* Zn7Se2S4Te (Cm): PBEsol+D3(BJ) direction-averaged hole mass mh (harmonic mean) 0.359 m0
* CsNaCdS2 (I-4m2): PBEsol direction-averaged hole mass mh (harmonic mean) 0.683 m0, G_VRH 12.93 GPa, Young's modulus (Voigt–Reuss–Hill average) 32.92 GPa, single-crystal elastic constant C11 54.99 GPa, single-crystal elastic constant C12 13.45 GPa